## antimony-doped diamond (Fd-3m, 1.56% of C sites substituted, 2.8×10²¹ cm⁻³), periodic dopants in charge state q = 0, undoped lattice parameters from r2SCAN
DFT (r2SCAN) results
remark: not checked against measurements
computed change in the band gap from the dopants' lattice strain alone: -0.118 eV

## hydroxylated (-111) surface of monoclinic ZrO2 with 4.5 bridging OH groups per nm², Si atom (bonded to 2 H and 2 N, and to O of the surface) of intact adsorbed SiH2(NHtBu)2, surface coverage 0.75 nm⁻²
r2SCAN+rVV10 results
remark: a bond of the surface opens
shortest bond length Si-H: 1.59 Å
longest bond length Si-H: 1.62 Å
shortest bond length Si-N: 1.75 Å
longest bond length Si-N: 1.79 Å
bond length Si-O (to the surface): 1.71 Å
height above the adsorbate-free surface's top heavy atom: 0.6 Å